Relaxed structures from a DFT study of an As vacancy near the interface of Al2O3 on As-terminated GaAs(001)

They can include metastable forms and reference structures, such as a clean host or a free molecule. Learned potentials proposed many of the starting structures, and made any amorphous part.

A periodic cell (Al56As55Ga48H4O78, charge +1, net moment 2 μB), relaxed in r2SCAN:
241
Lattice="11.3358 0 0 0 11.3358 0 -0.0883 -0.3394 31.3893" pbc="T T T"
As 9.625 3.463 0.061
As 3.633 3.52 0.278
As 1.13 6.53 0.283
As 7.543 7.312 0.313
As 0.876 0.407 0.387
H 0.065 5.476 0.532
As 10.332 10.026 0.56
As 4.864 10.153 0.739
As 6.574 0.588 0.922
Ga 8.587 5.286 1.399
Ga 11.173 2.524 1.63
Ga 2.716 5.274 1.701
Ga 5.392 2.68 1.751
Ga 0.049 8.073 1.815
Ga 5.907 8.182 1.882
Ga 2.769 11.021 1.884
Ga 8.588 10.945 2.084
As 7.086 3.974 3.002
As 4.252 6.739 3.056
As 9.853 6.683 3.122
As 1.331 3.853 3.163
As 4.14 1.167 3.282
As 9.952 1.163 3.302
As 1.457 9.487 3.25
As 7.158 9.541 3.455
Ga 5.67 5.326 4.495
Ga 8.426 2.578 4.572
Ga 11.286 5.303 4.557
Ga 2.883 8.074 4.614
Ga 0.023 10.971 4.63
Ga 2.733 2.543 4.68
Ga 8.568 8.046 4.713
Ga 5.621 11.043 4.658
As 7.071 1.122 6.025
As 4.255 3.941 5.998
As 9.871 3.932 6.026
As 1.41 6.689 6.004
As 7.053 6.682 6.042
As 4.234 9.563 6.031
As 1.398 1.052 6.076
As 9.963 9.543 6.055
Ga 5.65 2.519 7.438
Ga 11.291 2.485 7.423
Ga 2.833 5.313 7.433
Ga 5.669 8.157 7.424
Ga 8.505 10.993 7.405
Ga 8.48 5.311 7.473
Ga 0.04 8.129 7.451
Ga 2.83 10.973 7.471
As 1.404 3.883 8.837
As 4.247 6.745 8.838
As 7.095 9.575 8.833
As 4.259 1.072 8.864
As 9.907 1.063 8.852
As 7.072 3.901 8.888
As 9.924 6.734 8.866
As 1.426 9.548 8.89
Ga 2.819 2.478 10.26
Ga 8.509 2.479 10.268
Ga 0.003 5.297 10.263
Ga 5.663 5.355 10.26
Ga 2.844 8.122 10.281
Ga 8.499 8.16 10.259
Ga -0.016 10.975 10.264
Ga 5.7 10.996 10.264
As 1.413 1.049 11.681
As 7.121 1.075 11.703
As 4.233 3.943 11.654
As 9.902 3.911 11.703
As 1.434 6.687 11.697
As 7.089 6.744 11.698
As 4.296 9.533 11.664
As 9.899 9.567 11.69
Ga 5.717 2.592 13.012
Ga -0.037 8.091 13.046
Ga 2.868 10.937 13.031
Ga -0.011 2.48 13.077
Ga 8.508 5.36 13.141
Ga 5.71 8.164 13.136
Ga 8.52 10.982 13.145
Ga 2.859 5.304 13.153
As 4.35 1.1 14.343
As 1.468 9.445 14.394
As 9.943 1.091 14.539
As 9.936 6.741 14.549
As 1.395 3.889 14.557
As 7.068 3.937 14.567
As 4.293 6.737 14.602
As 7.081 9.585 14.573
Ga 2.61 2.104 15.624
Ga 0.184 10.969 15.778
Ga 5.668 11.099 15.897
Ga 8.504 2.468 16.037
Ga 11.252 5.251 16.019
Ga 2.702 8.055 16.032
Ga 8.415 8.053 16.006
As 5.465 5.115 16.076
As 9.944 9.692 17.063
As 3.738 10.136 17.143
As 1.915 0.559 17.341
Ga 6.941 6.681 17.346
As 10.014 3.709 17.442
As 7.073 1.012 17.477
As 1.428 6.51 17.495
H 6.031 2.109 17.695
H 0.383 7.58 17.779
Al 8.602 5.251 18.676
Al 10.043 9.876 19.442
Al 4.254 10.273 19.519
O 9.701 6.142 19.714
Al 6.384 7.365 19.715
O 10.873 8.367 20.011
O 8.424 10.195 20.033
O 5.336 0.314 20.088
O 5.067 8.759 20.064
O 8.167 4.351 20.217
O 2.578 10.377 20.176
Al 7.266 0.121 20.348
O 2.712 1.99 20.259
O 2.247 7.579 20.255
O 0.083 10.691 20.349
O 5.442 3.265 20.416
Al 1.192 9.115 20.407
Al 1.475 0.592 20.49
O 5.093 6.264 20.481
O 8.219 1.619 20.581
Al 4.428 1.797 20.593
O 0.244 1.974 20.614
O 0.321 4.637 20.604
Al 1.521 5.944 20.613
O 2.819 4.686 20.716
Al 3.942 7.585 20.747
Al 7.205 3.081 20.844
O 7.72 7.782 20.809
Al 1.51 3.295 20.935
Al 9.568 7.447 20.943
Al 9.875 4.778 20.956
Al 4.548 4.711 21.151
Al 9.968 1.678 21.303
Al 7.822 9.191 21.956
O 9.686 3.279 22.094
O 7.214 10.894 22.134
O 9.71 6.08 22.191
O 9.569 8.921 22.177
O 1.044 9.095 22.183
O 1.763 0.633 22.319
O 4.385 1.702 22.356
O 1.319 6.367 22.414
Al 10.9 10.117 22.444
O 10.138 0.401 22.49
O 3.747 7.722 22.48
O 6.983 2.921 22.615
O 1.475 3.455 22.868
O 4.797 4.527 22.862
O 4.153 10.26 22.943
Al 2.035 7.899 23.005
Al 3.398 0.396 23.053
O 6.645 8.515 23.218
Al 4.901 8.811 23.311
Al 8.55 3.074 23.439
Al 5.425 2.611 23.467
Al 1.34 1.826 23.596
Al 1.291 5.089 23.642
Al 7.501 0.225 23.773
Al 9.509 5.952 23.913
O 8.626 1.55 24.235
O 11.184 10.344 24.225
O 5.998 0.941 24.373
O 8.472 4.522 24.388
O 2.739 1.153 24.518
O 8.728 7.405 24.48
Al 10.034 0.421 24.579
O -0.045 1.814 24.628
Al 4.564 5.064 24.599
O 11.089 5.386 24.622
O 2.721 5.63 24.569
O 8.639 10.415 24.581
O 2.024 8.474 24.67
Al 6.695 7.669 24.872
O 4.932 3.329 24.963
O 6.258 5.935 25.043
O 4.892 8.246 24.979
Al 9.089 8.89 25.377
Al 0.758 9.508 25.419
Al 3.444 9.02 25.834
Al 7.482 4.904 25.862
Al 5.601 0.375 26.015
O 4.239 10.606 25.953
Al 2.848 0.554 26.204
O 7.542 8.524 26.296
O 10.705 8.751 26.315
Al -0.03 1.997 26.417
Al 10.811 5.123 26.449
Al 2.688 6.05 26.365
O 1.911 10.337 26.397
O 10.286 0.524 26.516
O 4.1 5.045 26.479
O 8.991 5.633 26.623
Al 4.705 3.399 26.74
O 1.698 1.874 26.831
O 6.985 0.07 26.938
O 4.45 1.525 26.85
O 10.603 3.484 26.96
O 6.531 3.846 26.976
O 1.099 5.635 26.969
O 3.13 7.688 26.979
Al 7.691 8.396 28.022
Al 11.097 8.684 28.136
Al 10.316 0.32 28.291
O 3.741 3.159 28.432
Al 8.832 5.655 28.408
O 7.408 6.725 28.502
Al 1.722 2.369 28.576
O 9.386 8.603 28.641
Al 6.932 0.144 28.657
O 11.189 1.784 28.719
Al 6.801 3.574 28.748
O 10.534 5.511 28.736
O 1.024 7.625 28.708
O 0.186 10.347 28.67
Al 4.435 1.402 28.76
Al 2.948 7.707 28.776
O 8.472 4.016 28.883
Al 1.028 5.744 28.919
O 5.131 -0.236 28.995
O 6.226 1.933 29.004
O 8.79 0.012 29.128
O 2.652 0.892 29.072
Al 10.534 3.551 29.092
O 2.895 5.9 29.087
O 1.059 3.9 29.154
O 7.085 9.535 29.247
O 4.835 7.786 29.295
O 5.647 4.857 29.41
O 2.941 9.431 29.382
Al 3.887 4.494 29.645
Al 1.747 10.744 29.563
Al 4.763 9.545 29.738
Al 6.094 6.564 29.754
Al 8.781 9.729 29.982
H 6.866 0.415 30.855

A periodic cell (Al56As55Ga48H4O78, charge +1, net moment 2 μB), relaxed in r2SCAN:
241
Lattice="11.3358 0 0 0 11.3358 0 -0.0883 -0.3394 31.3893" pbc="T T T"
As 10.144 3.981 0.196
As 3.615 3.55 0.289
As 1.186 6.62 0.266
As 7.489 7.276 0.338
As 1.063 0.502 0.42
H 11.236 5.155 0.358
As 10.249 10.046 0.524
As 4.877 10.158 0.732
As 6.559 0.595 0.92
Ga 8.485 5.381 1.553
Ga 0.03 2.453 1.67
Ga 5.361 2.675 1.744
Ga 2.713 5.323 1.692
Ga 11.31 8.137 1.738
Ga 5.882 8.2 1.89
Ga 2.833 11.082 1.89
Ga 8.559 10.908 2.041
As 7.05 3.955 3.024
As 4.224 6.778 3.066
As 9.919 1.184 3.234
As 1.364 3.899 3.196
As 9.864 6.733 3.152
As 1.446 9.519 3.195
As 4.171 1.191 3.328
As 7.132 9.559 3.464
Ga 5.642 5.368 4.492
Ga 8.437 2.587 4.57
Ga 11.275 5.326 4.571
Ga 2.841 8.124 4.599
Ga 0.016 11.008 4.569
Ga 2.749 2.577 4.703
Ga 8.557 8.097 4.726
Ga 5.627 11.062 4.684
As 7.069 1.155 6.031
As 4.241 3.996 6.012
As 9.846 3.963 6.027
As 1.39 6.731 5.996
As 7.027 6.723 6.032
As 4.197 9.599 6.03
As 9.951 9.612 6.038
As 1.362 1.092 6.054
Ga 11.261 2.517 7.42
Ga 5.63 2.561 7.422
Ga 2.801 5.365 7.44
Ga 0.015 8.179 7.418
Ga 5.633 8.194 7.416
Ga 8.49 11.039 7.414
Ga 8.439 5.347 7.46
Ga 2.791 11.018 7.454
As 4.218 1.134 8.834
As 1.358 3.933 8.83
As 4.206 6.804 8.849
As 9.883 6.794 8.822
As 7.054 9.622 8.821
As 9.871 1.117 8.866
As 7.024 3.944 8.878
As 1.383 9.593 8.867
Ga 2.775 2.528 10.246
Ga 11.264 5.353 10.226
Ga 8.476 8.215 10.229
Ga 11.285 11.01 10.25
Ga 5.647 11.057 10.228
Ga 8.45 2.536 10.268
Ga 5.607 5.388 10.252
Ga 2.804 8.203 10.279
As 1.364 1.088 11.648
As 1.351 6.754 11.65
As 7.061 1.114 11.691
As 4.172 3.992 11.656
As 9.82 3.995 11.681
As 7.062 6.794 11.651
As 9.842 9.628 11.689
As 4.218 9.666 11.652
Ga 11.223 2.499 12.979
Ga 5.629 2.592 13.006
Ga 11.258 8.161 13.027
Ga 5.681 8.263 12.989
Ga 2.715 5.345 13.109
Ga 2.802 11.056 13.095
Ga 8.401 5.402 13.152
Ga 8.483 11.07 13.157
As 4.222 1.239 14.43
As 1.279 3.823 14.445
As 4.224 6.908 14.404
As 1.349 9.552 14.423
As 9.922 1.17 14.536
As 6.981 9.626 14.55
As 7.007 3.916 14.573
As 9.909 6.767 14.575
Ga 5.172 5.086 15.638
Ga 8.8 8.566 15.773
Ga 5.632 -0.112 15.878
Ga 2.739 2.503 15.944
Ga 11.149 5.1 15.936
Ga 2.795 8.245 15.893
Ga 0.121 11.06 15.877
Ga 8.456 2.492 16.059
As 1.87 6.142 16.964
As 3.716 10.232 17.137
As 9.574 10.288 17.185
As 1.881 0.622 17.389
As 3.652 4.411 17.379
As 6.984 1.105 17.51
As 9.804 3.867 17.502
H 5.875 2.181 17.651
H 1.476 6.411 18.393
Al 8.383 5.441 18.779
Al 10.066 9.81 19.452
Al 4.296 10.183 19.504
O 9.71 6.121 19.731
Al 6.549 7.144 19.752
O 5.114 8.634 19.938
O 10.932 8.301 19.965
O 5.36 0.221 20.114
O 8.438 10.11 20.127
O 2.275 7.44 20.244
O 2.614 10.269 20.165
O 2.749 1.932 20.274
O 8.153 4.346 20.268
Al 7.289 0.07 20.389
Al 1.506 0.53 20.445
O 5.481 3.182 20.438
Al 1.234 9.03 20.406
O 0.103 10.621 20.414
O 5.148 6.17 20.498
O 8.259 1.565 20.573
Al 4.463 1.72 20.602
O 0.276 1.924 20.599
O 0.369 4.605 20.61
Al 4.003 7.5 20.702
O 2.854 4.619 20.802
Al 1.577 5.869 20.813
Al 7.243 3.024 20.855
Al 1.541 3.228 20.948
Al 9.896 4.738 20.922
O 7.778 7.717 20.901
Al 9.632 7.407 20.98
Al 4.596 4.625 21.168
Al 10.004 1.63 21.296
Al 7.899 9.184 21.95
O 9.716 3.232 22.077
O 9.803 6.025 22.2
O 9.654 8.89 22.18
O 1.103 9.021 22.18
O 7.243 10.874 22.171
O 1.782 0.577 22.306
O 4.41 1.644 22.369
O 3.801 7.683 22.441
Al 10.984 10.105 22.418
O 10.176 0.376 22.507
O 1.363 6.328 22.526
O 7.02 2.846 22.626
O 1.487 3.404 22.895
O 4.848 4.459 22.879
Al 2.109 7.875 23.034
O 4.161 10.203 22.958
Al 3.413 0.345 23.057
O 6.697 8.505 23.231
Al 4.95 8.771 23.301
Al 8.592 3.019 23.432
Al 5.455 2.56 23.474
Al 1.351 1.763 23.596
Al 1.327 5.02 23.723
Al 7.531 0.187 23.808
Al 9.558 5.899 23.914
O 11.247 10.315 24.215
O 8.659 1.509 24.261
O 6.019 0.899 24.385
O 8.51 4.474 24.371
O 2.746 1.092 24.525
O 8.775 7.353 24.477
Al 10.068 0.37 24.57
O -0.027 1.773 24.638
Al 4.61 5.015 24.61
O 2.777 5.564 24.609
O 8.686 10.37 24.588
O 11.118 5.333 24.667
O 2.075 8.444 24.692
Al 6.734 7.625 24.858
O 4.964 3.28 24.976
O 6.293 5.89 25.027
O 4.922 8.193 24.968
Al 9.126 8.84 25.377
Al 0.793 9.476 25.43
Al 7.512 4.852 25.835
Al 3.488 8.97 25.841
Al 5.613 0.334 26.017
O 4.257 10.563 25.967
Al 2.859 0.512 26.221
O 7.571 8.47 26.284
O 10.738 8.718 26.321
Al -0.016 1.946 26.419
Al 2.753 6.004 26.402
O 1.923 10.306 26.427
O 10.31 0.474 26.535
O 4.172 5.011 26.509
Al 10.835 5.108 26.492
O 8.989 5.577 26.624
Al 4.744 3.356 26.747
O 1.708 1.848 26.836
O 7.007 0.03 26.924
O 4.472 1.49 26.853
O 10.62 3.445 26.971
O 6.585 3.795 26.969
O 1.151 5.588 26.971
O 3.173 7.652 26.998
Al 7.704 8.345 28.009
Al 11.112 8.668 28.154
Al 10.32 0.269 28.315
O 3.76 3.124 28.439
Al 8.834 5.607 28.403
O 7.425 6.679 28.525
Al 6.948 0.099 28.641
Al 1.762 2.343 28.578
O 10.557 5.487 28.647
O 9.389 8.581 28.631
O 11.172 1.752 28.744
Al 6.841 3.531 28.733
O 1.042 7.593 28.706
O 0.209 10.322 28.713
Al 4.46 1.367 28.753
Al 2.966 7.685 28.796
O 8.53 3.947 28.918
Al 1.056 5.715 28.904
O 5.153 -0.263 28.991
O 2.688 0.859 29.032
O 6.256 1.9 29
Al 10.555 3.513 28.961
O 8.776 -0.03 29.14
O 1.064 3.869 29.128
O 2.915 5.864 29.082
O 7.054 9.479 29.215
O 4.845 7.743 29.31
O 5.683 4.804 29.39
O 2.968 9.408 29.397
Al 3.92 4.466 29.644
Al 1.786 10.737 29.59
Al 4.805 9.51 29.73
Al 6.093 6.515 29.767
Al 8.732 9.666 30.006
H 6.85 0.425 30.853

A periodic cell (Al56As55Ga48H4O78, net moment 1 μB), relaxed in r2SCAN:
241
Lattice="11.3358 0 0 0 11.3358 0 -0.0883 -0.3394 31.3893" pbc="T T T"
As 9.583 3.44 0.2
As 3.64 3.541 0.279
As 1.163 6.56 0.311
As 7.535 7.311 0.333
As 0.873 0.406 0.399
H 0.095 5.504 0.541
As 10.321 10.027 0.558
As 4.861 10.15 0.736
As 6.569 0.59 0.929
Ga 8.561 5.311 1.471
Ga 11.191 2.506 1.708
Ga 2.728 5.279 1.724
Ga 5.386 2.686 1.76
Ga 0.049 8.078 1.839
Ga 5.901 8.182 1.896
Ga 2.769 11.018 1.896
Ga 8.583 10.941 2.092
As 7.075 3.964 3.043
As 4.257 6.736 3.086
As 1.35 3.854 3.196
As 9.859 6.69 3.158
As 9.948 1.138 3.342
As 4.143 1.162 3.295
As 1.458 9.488 3.273
As 7.157 9.538 3.469
Ga 5.665 5.319 4.534
Ga 8.426 2.566 4.607
Ga 11.29 5.295 4.589
Ga 2.882 8.068 4.641
Ga 2.742 2.53 4.71
Ga 8.562 8.047 4.742
Ga 0.024 10.956 4.669
Ga 5.623 11.037 4.679
As 4.257 3.929 6.031
As 1.415 6.678 6.033
As 1.403 1.041 6.102
As 7.072 1.107 6.055
As 9.878 3.917 6.053
As 7.056 6.673 6.069
As 9.963 9.529 6.088
As 4.239 9.553 6.055
Ga 8.507 10.978 7.444
Ga 5.654 2.506 7.472
Ga 11.298 2.469 7.46
Ga 2.836 5.298 7.47
Ga 8.484 5.298 7.499
Ga 0.04 8.112 7.485
Ga 5.671 8.145 7.458
Ga 2.834 10.959 7.499
As 9.915 1.044 8.885
As 4.264 1.054 8.889
As 1.411 3.863 8.871
As 7.081 3.886 8.912
As 4.255 6.727 8.87
As 9.925 6.714 8.892
As 1.431 9.53 8.913
As 7.099 9.556 8.867
Ga 2.832 2.456 10.3
Ga 8.515 2.464 10.302
Ga 0.002 5.277 10.294
Ga 5.676 5.335 10.298
Ga 2.847 8.106 10.312
Ga 8.502 8.133 10.301
Ga -0.01 10.946 10.303
Ga 5.702 10.979 10.299
As 1.424 1.021 11.711
As 7.127 1.056 11.725
As 4.255 3.915 11.686
As 9.905 3.894 11.732
As 1.435 6.666 11.713
As 7.096 6.718 11.742
As 4.302 9.512 11.69
As 9.912 9.529 11.725
Ga -0.004 2.457 13.101
Ga 5.743 2.572 13.066
Ga -0.032 8.043 13.099
Ga 2.876 10.905 13.075
Ga 2.87 5.29 13.165
Ga 8.518 5.334 13.201
Ga 5.704 8.141 13.178
Ga 8.519 10.952 13.163
As 4.363 1.073 14.376
As 1.476 9.404 14.436
As 9.942 1.063 14.541
As 1.411 3.872 14.559
As 7.089 3.91 14.634
As 4.287 6.703 14.625
As 9.95 6.7 14.619
As 7.097 9.555 14.594
Ga 2.611 2.091 15.638
Ga 0.179 10.953 15.788
Ga 5.682 11.056 15.924
Ga 8.577 2.45 16.109
As 5.482 5.115 16.115
Ga 11.254 5.151 16.078
Ga 2.725 8.017 16.086
Ga 8.379 7.998 16.073
As 9.901 9.711 17.05
As 3.745 10.109 17.156
As 1.892 0.559 17.349
Ga 6.963 6.597 17.422
As 7.092 0.977 17.502
As 10.177 3.535 17.535
As 1.411 6.467 17.54
H 6.058 2.082 17.718
H 0.354 7.53 17.782
Al 8.646 5.189 18.563
Al 10.04 9.884 19.419
Al 4.253 10.281 19.52
O 9.723 6.119 19.64
Al 6.362 7.408 19.639
O 10.875 8.37 19.969
O 8.426 10.192 20.043
O 5.324 0.331 20.074
O 5.068 8.801 20.115
O 2.717 1.995 20.234
O 8.208 4.32 20.166
O 2.269 7.605 20.224
O 2.571 10.386 20.157
Al 7.26 0.131 20.305
O 5.452 3.278 20.401
Al 1.196 9.115 20.376
O 0.075 10.689 20.35
Al 1.483 0.588 20.47
Al 1.532 5.948 20.494
O 5.094 6.283 20.47
O 8.221 1.615 20.582
Al 4.432 1.815 20.571
O 0.257 1.964 20.629
O 0.335 4.628 20.566
O 2.832 4.686 20.666
Al 3.952 7.597 20.74
Al 7.22 3.093 20.817
O 7.714 7.778 20.75
Al 1.522 3.301 20.893
Al 9.882 4.766 20.884
Al 9.55 7.425 20.857
Al 4.554 4.73 21.122
Al 9.969 1.675 21.295
Al 7.823 9.196 21.88
O 9.703 3.28 22.081
O 9.694 6.074 22.118
O 9.562 8.895 22.133
O 7.192 10.893 22.102
O 1.046 9.089 22.153
O 1.802 0.618 22.293
O 4.398 1.72 22.337
O 1.344 6.367 22.335
Al 10.888 10.088 22.389
O 10.121 0.373 22.465
O 3.753 7.719 22.474
O 6.991 2.959 22.597
O 1.504 3.458 22.829
O 4.786 4.534 22.845
Al 3.432 0.405 23.04
Al 2.037 7.893 22.964
O 4.165 10.258 22.963
O 6.662 8.508 23.186
Al 4.921 8.804 23.282
Al 5.429 2.65 23.439
Al 8.561 3.09 23.416
Al 1.375 1.826 23.533
Al 1.312 5.102 23.56
Al 7.484 0.229 23.733
Al 9.512 5.975 23.832
O 8.623 1.551 24.192
O 11.142 10.283 24.185
O 5.99 0.952 24.351
O 8.503 4.543 24.374
Al 10.022 0.396 24.489
O 2.757 1.174 24.499
O -0.026 1.742 24.523
O 11.109 5.439 24.523
O 2.71 5.631 24.546
O 8.742 7.405 24.462
Al 4.57 5.08 24.584
O 2.025 8.46 24.638
O 8.616 10.421 24.556
Al 6.717 7.676 24.844
O 4.967 3.352 24.955
O 6.28 5.943 25.035
O 4.908 8.247 24.959
Al 9.104 8.903 25.344
Al 0.755 9.494 25.379
Al 3.448 9.015 25.795
Al 7.519 4.924 25.852
O 4.233 10.605 25.948
Al 5.591 0.384 25.989
Al 2.841 0.552 26.178
Al -0.03 1.99 26.279
Al 10.825 5.1 26.302
Al 2.663 6.053 26.338
O 7.565 8.52 26.282
O 10.71 8.759 26.303
O 1.899 10.337 26.353
O 10.292 0.536 26.484
O 4.087 5.059 26.456
O 9.042 5.638 26.641
Al 4.722 3.42 26.73
O 10.625 3.475 26.718
O 4.437 1.533 26.828
O 1.657 1.839 26.828
O 6.967 0.077 26.924
O 6.555 3.879 26.977
O 1.056 5.651 26.958
O 3.114 7.692 26.955
Al 7.715 8.392 28.008
Al 11.105 8.724 28.113
Al 10.298 0.378 28.259
O 3.797 3.186 28.41
Al 8.868 5.623 28.42
O 7.449 6.722 28.515
Al 6.918 0.159 28.639
Al 1.607 2.345 28.564
O 9.401 8.634 28.634
Al 4.419 1.427 28.737
Al 6.805 3.582 28.747
O 1.008 7.637 28.697
O 0.181 10.396 28.656
O 11.111 1.855 28.778
Al 2.936 7.714 28.753
O 8.484 3.993 28.926
O 10.527 5.469 28.914
Al 1.008 5.744 28.894
O 5.115 -0.219 28.996
O 6.226 1.939 28.991
O 8.779 0.041 29.107
O 2.623 0.925 29.074
O 2.878 5.906 29.062
O 1.067 3.9 29.199
O 7.091 9.54 29.229
O 4.836 7.792 29.283
Al 10.526 3.585 29.373
O 5.655 4.875 29.412
O 2.932 9.441 29.368
Al 3.889 4.506 29.624
Al 1.741 10.761 29.561
Al 6.109 6.576 29.748
Al 4.756 9.553 29.725
Al 8.788 9.764 29.955
H 6.864 0.411 30.863

A periodic cell (Al56As55Ga48H4O78, net moment 1 μB), relaxed in r2SCAN:
241
Lattice="11.3358 0 0 0 11.3358 0 -0.0883 -0.3394 31.3893" pbc="T T T"
As 9.642 3.463 0.064
As 3.658 3.532 0.271
As 1.156 6.537 0.284
As 7.552 7.294 0.31
As 0.886 0.385 0.387
H 0.089 5.479 0.511
As 10.335 10.006 0.549
As 4.875 10.132 0.739
As 6.582 0.573 0.929
Ga 8.596 5.272 1.404
Ga 11.185 2.504 1.629
Ga 2.728 5.264 1.707
Ga 5.402 2.67 1.754
Ga 0.059 8.057 1.823
Ga 5.922 8.161 1.884
Ga 2.781 11 1.887
Ga 8.599 10.924 2.086
As 7.104 3.95 3.015
As 4.271 6.717 3.069
As 9.868 6.661 3.132
As 1.348 3.83 3.168
As 4.155 1.146 3.287
As 9.969 1.139 3.306
As 1.472 9.466 3.26
As 7.174 9.515 3.461
Ga 5.689 5.3 4.511
Ga 8.446 2.55 4.586
Ga 11.304 5.276 4.568
Ga 2.9 8.05 4.628
Ga 0.039 10.949 4.643
Ga 2.75 2.518 4.691
Ga 8.584 8.021 4.726
Ga 5.639 11.018 4.669
As 7.094 1.089 6.04
As 4.277 3.909 6.013
As 9.897 3.898 6.043
As 1.433 6.657 6.018
As 4.257 9.532 6.048
As 1.421 1.022 6.091
As 7.078 6.649 6.06
As 9.983 9.515 6.069
Ga -0.021 2.448 7.449
Ga 5.695 8.123 7.448
Ga 8.527 10.959 7.432
Ga 5.673 2.484 7.458
Ga 2.859 5.279 7.453
Ga 8.506 5.274 7.496
Ga 0.063 8.098 7.466
Ga 2.853 10.939 7.493
As 4.29 1.032 8.885
As 9.936 1.021 8.881
As 1.435 3.843 8.857
As 7.104 3.852 8.91
As 4.28 6.702 8.862
As 9.951 6.703 8.882
As 1.452 9.506 8.911
As 7.122 9.537 8.861
Ga 2.85 2.433 10.288
Ga 8.536 2.428 10.31
Ga 0.033 5.264 10.277
Ga 5.704 5.308 10.288
Ga 2.876 8.081 10.306
Ga 8.533 8.123 10.296
Ga 0.01 10.923 10.302
Ga 5.725 10.955 10.301
As 1.444 1.002 11.705
As 4.282 3.887 11.679
As 9.93 3.888 11.713
As 1.469 6.639 11.715
As 7.123 6.702 11.729
As 4.318 9.492 11.695
As 9.932 9.516 11.742
As 7.163 1.003 11.75
Ga -0.007 2.431 13.077
Ga 5.758 2.526 13.051
Ga 0.013 8.034 13.09
Ga 2.884 10.882 13.08
Ga 2.907 5.259 13.166
Ga 8.554 5.33 13.184
Ga 5.743 8.128 13.168
Ga 8.552 10.913 13.241
As 4.41 1.014 14.377
As 1.467 3.796 14.535
As 1.479 9.399 14.456
As 10.004 1.056 14.57
As 7.123 3.886 14.594
As 4.319 6.696 14.619
As 10.005 6.679 14.616
As 7.132 9.443 14.665
Ga 2.651 2.007 15.637
Ga 0.139 10.853 15.883
Ga 0.05 5.142 16.008
Ga 5.723 11.004 15.952
Ga 8.55 2.414 16.089
As 5.526 5.09 16.075
Ga 2.753 8.031 16.073
Ga 8.606 8.043 16.198
As 9.6 10.077 17.136
As 3.769 10.087 17.206
As 1.928 0.506 17.355
As 7.06 1.009 17.518
As 10.129 3.616 17.519
As 1.461 6.475 17.531
Ga 6.881 6.657 17.473
H 5.97 2.094 17.651
H 0.384 7.532 17.724
Al 9.108 5.707 18.065
Al 10.013 9.861 19.439
Al 4.214 10.314 19.602
O 9.65 6.167 19.659
Al 6.995 6.314 20.034
O 10.934 8.351 19.982
O 5.282 0.396 20.06
O 8.357 10.164 20.096
O 2.504 10.476 20.163
Al 7.21 0.177 20.286
O 2.646 2.037 20.272
O 2.352 7.614 20.254
O 5.374 3.273 20.44
O 5.008 8.988 20.356
Al 1.237 9.13 20.403
O 0.011 10.702 20.421
Al 1.408 0.635 20.482
O 8.153 1.726 20.516
O 5.215 6.174 20.54
Al 4.361 1.821 20.6
O 0.182 2.017 20.58
O 0.284 4.707 20.569
O 7.795 4.741 20.609
Al 1.539 6.003 20.579
O 2.789 4.71 20.696
Al 4.118 7.584 20.713
Al 7.124 3.169 20.904
Al 1.449 3.347 20.903
Al 9.798 4.835 20.897
O 7.83 7.645 20.861
Al 9.659 7.495 20.985
Al 4.487 4.692 21.19
Al 9.904 1.716 21.255
Al 7.802 9.23 21.778
O 9.582 3.331 22.004
O 9.579 8.99 22.128
O 7.171 10.955 22.093
O 9.815 6.112 22.165
O 1.061 9.118 22.169
O 1.682 0.665 22.319
O 4.332 1.657 22.365
O 1.34 6.405 22.387
Al 10.914 10.198 22.369
O 10.082 0.472 22.475
O 3.807 7.636 22.467
O 6.924 2.869 22.654
O 1.431 3.493 22.837
O 4.737 4.477 22.884
Al 2.1 7.934 22.949
Al 3.307 0.381 23.051
O 6.668 8.567 23.146
O 3.948 10.19 23.091
Al 4.919 8.822 23.208
Al 8.508 3.092 23.415
Al 5.376 2.545 23.495
Al 1.308 1.877 23.585
Al 1.29 5.131 23.605
Al 7.489 0.238 23.733
Al 9.526 5.971 23.872
O 8.597 1.583 24.24
O 11.184 10.399 24.171
O 5.972 0.904 24.378
O 8.478 4.552 24.351
O 8.732 7.417 24.431
Al 10.013 0.455 24.546
O 2.701 1.189 24.514
O 11.259 1.868 24.614
Al 4.557 5.053 24.594
O 11.093 5.404 24.602
O 2.714 5.615 24.565
O 2.026 8.462 24.64
O 8.637 10.452 24.566
Al 6.701 7.696 24.795
O 4.927 8.277 24.913
O 4.937 3.319 24.981
O 6.258 5.952 25.005
Al 9.09 8.913 25.318
Al 0.76 9.527 25.342
Al 7.485 4.934 25.831
Al 3.47 9.012 25.751
Al 5.59 0.357 26.025
O 4.216 10.605 26.004
Al 2.827 0.559 26.193
O 7.553 8.531 26.249
Al 2.688 6.061 26.34
O 10.709 8.773 26.256
Al -0.036 2.022 26.396
Al 10.816 5.135 26.411
O 1.864 10.369 26.354
O 10.277 0.56 26.51
O 4.101 5.054 26.476
O 9.003 5.645 26.607
Al 4.711 3.408 26.744
O 1.686 1.89 26.832
O 6.976 0.062 26.95
O 4.449 1.53 26.855
O 3.149 7.702 26.937
O 10.613 3.509 26.968
O 6.545 3.877 26.965
O 1.095 5.652 26.956
Al 7.703 8.421 27.975
Al 11.114 8.715 28.071
Al 10.32 0.347 28.277
O 3.753 3.175 28.432
Al 8.844 5.674 28.391
O 7.425 6.753 28.486
Al 1.708 2.379 28.574
O 9.404 8.629 28.595
Al 6.939 0.16 28.664
O 11.187 1.805 28.741
Al 6.812 3.596 28.732
O 1.031 7.65 28.671
Al 2.957 7.729 28.732
O 0.188 10.369 28.654
Al 4.438 1.417 28.754
O 10.537 5.534 28.758
O 8.483 4.038 28.884
Al 1.031 5.767 28.891
O 5.142 -0.213 29.028
O 6.236 1.955 28.995
O 8.8 0.032 29.127
O 2.65 0.909 29.072
Al 10.539 3.578 29.089
O 1.068 3.922 29.149
O 2.898 5.924 29.069
O 7.106 9.541 29.23
O 4.845 7.803 29.275
O 5.655 4.881 29.394
O 2.947 9.446 29.363
Al 1.748 10.755 29.546
Al 3.895 4.519 29.63
Al 6.109 6.586 29.731
Al 4.762 9.556 29.73
Al 8.805 9.736 29.946
H 6.883 0.396 30.865
